According to PBEsol with the coupling to phonons, Ag1 Cu4 Zr1 [F-43m] has an electronic specific heat coefficient γ of 14.32 mJ/(mol K²). According to r²SCAN, Pb1 S3 Ti1 [Pnma] has an optical dielectric constant of 11.34, a lowest zone-centre optical mode frequency of -51 cm^-1 and a top of the phonon spectrum at Γ with the LO–TO correction applied of 375 cm^-1. According to r²SCAN, LiZnGe [P-6m2] has a bulk resistivity at room temperature of 19 micro-ohm cm. At the HSE06 level, alpha-MoO3·H2O shows a computed minimum vertical gap between the valence and conduction bands of 4.77 eV. According to r²SCAN, Nb1 P3 [Pnma] has a magnetic moment per atom of 0.0 μB per atom. According to the Bethe-Salpeter equation (on r²SCAN's bands), (C4H5O2N3)(NH3) [P1] has a BSE binding energy of the lowest singlet exciton of 1.166 eV, an energy of the first bright exciton relative to the lowest singlet exciton of 0.000 meV and an exciton singlet–triplet splitting of 1852.5 meV. At the HSE06 level, KNa2BN2 [I4/mmm] shows a computed minimum vertical gap between the valence and conduction bands of 3.49 eV. At the r²SCAN level, Cu3 Ni1 S8 [R-3] shows a ⟨ε_2^inter⟩ (λ = 800–2500 nm) of 8.4, an average C_abs/V of a small sphere in water (λ = 700–1350 nm) of 17.7 μm² per μm³ and an average C_abs/V of a small sphere in water (λ = 400–700 nm) of 12.0 μm² per μm³.